Task: estimate the PW91 result for La2ScAlO6 (space group R-3) (remark: doubtful: it includes the strain energy of another functional's geometry).
Answer: energy of mixing from LaAlO3 and LaScO3 in the R-3c structure 6.492 meV/atom